| Crystal | Space group | Method | Result |
|---|---|---|---|
| Fe<sub>6</sub>Ga<sub>6</sub>Ti | Immm | r²SCAN | theoretical density 7.48 g/cm³; signed distance to the hull of all other phases (positive above) -6 meV/atom; cohesive energy of the solid 4.04 eV atom⁻¹; DOS at E<sub>F</sub> 0.42 per eV per atom |
| La<sub>2</sub>Li<sub>2</sub>O<sub>10</sub>V<sub>3</sub> | I4/mmm | r2SCAN+U | magnetic moment per atom 0.0 μ_B/atom |
| UCuPO | P4/nmm | r²SCAN | magnetic moment per atom 0.0 μ_B/atom |
| LaSbF8 | P-1 | r²SCAN | magnetic moment per atom 0.0 μ_B/atom |
| Cl<sub>12</sub>Mn<sub>3</sub>Tl<sub>4</sub> | Im-3m | r²SCAN | magnetic moment per atom 0.7 μ_B/atom |
| Nb<sub>3</sub>Rb<sub>2</sub>Re<sub>3</sub>Te<sub>6</sub> | P-6 | r²SCAN | theoretical density 7.24 g/cm³; signed distance to the hull of all other phases (positive above) 36 meV/atom; cohesive energy of the solid 4.64 eV atom⁻¹ |
| B2 RhY | - | GGA-PBE | shear elastic modulus 35 GPa; Young's modulus of elasticity 95 GPa |
| As<sub>2</sub>Ca<sub>2</sub>Cu | P6<sub>3</sub>/mmc | r²SCAN | magnetic moment per atom 0.0 μ_B/atom |
| BBe<sub>8</sub>LiNi<sub>2</sub> | R3m | r²SCAN | magnetic moment per atom 0.0 μ_B/atom |
| Cu<sub>4</sub>Fe<sub>3</sub>O<sub>12</sub> | Im-3 | r2SCAN+U | calculated minimum direct energy gap 0.49 eV |
| anhydrous cesium alum (CsAl(SO<sub>4</sub>)<sub>2</sub>) | P-3 | r²SCAN | ΔH<sub>f</sub> -2.1 eV atom⁻¹ |
| Eu3Be3Si2As | P-6m2 | r2SCAN+rVV10 | maximum local magnetic moment 6.82 Bohr magnetons; saturation magnetization 1.47 T; absolute value of the spin polarization at E<sub>F</sub> 90 %; FM stabilisation energy against the most favourable competing order 28 meV per magnetic atom |
| In<sub>5</sub>Ir<sub>2</sub> | I4/mmm | r²SCAN | volume 22 Å³/atom |
| AlCr3S6 | Pna21 | r²SCAN | theoretical density 3.47 g/cm³; signed distance to the hull of all other phases (positive above) 87 meV/atom; cohesive energy of the solid 4.20 eV atom⁻¹ |
| AlHfPt | P-62m | r²SCAN | theoretical density 12.75 g/cm³; signed distance to the hull of all other phases (positive above) 8 meV/atom; cohesive energy of the solid 6.32 eV atom⁻¹; DOS at E<sub>F</sub> 0.66 per eV per atom |
| CrF<sub>6</sub>Tl<sub>3</sub> | Fm-3m | r2SCAN+U | volume 18 Å³/atom |